Simulation summary

crystal, space group, case, theory, strain enthalpy at 1.4% shear strain [meV/atom], strain enthalpy at 3.5% shear strain [meV/atom], strain enthalpy at 7% shear strain [meV/atom], strain enthalpy at 10.5% shear strain [meV/atom], strain enthalpy at 14% shear strain [meV/atom], strain enthalpy at 17.5% shear strain [meV/atom]
InAs, F-43m, "under a constant hydrostatic pressure of 4 GPa, in shear on (111) along [11-2], other stresses relaxed, stress and strain counted from the hydrostatic state", r2SCAN, 0.4, 2.1, 8.2, 17.6, 29.8, 44.2